| Compound | Space group | Case | Theory | Remark | Result |
|---|---|---|---|---|---|
| In2GaP2As | Imm2 | (010) surface, 12.3 Å film | HSE06@PBE | - | calculated E<sub>g</sub> (direct) 1.512 eV |
| ordered Mg<sub>0.5</sub>Cd<sub>0.5</sub>Te | P3m1 | Bi<sub>Te</sub> center (next to 3 Cd and 1 Mg), 1 in 18 | r2SCAN meta-GGA | - | unit cell dimension a 4.594 Å; unit-cell edge length c 7.578 Å; average of the 4 shortest interatomic distances from the doping site 2.868 Å; relative variation of the volume per atom 0.369 % |
| S1 Se1 W1 | P-3m1 | 2D sheet, 1 layer | HSE06 hybrid DFT | doubtful | electron affinity 3.08 eV |
| Al1 In1 N6 Sc4 | Cm | - | DFT (PBE) | - | calculated largest spacing between adjacent energy levels near the Fermi level 0.987 eV; calculated highest occupied to lowest unoccupied eigenvalue gap 0.987 eV |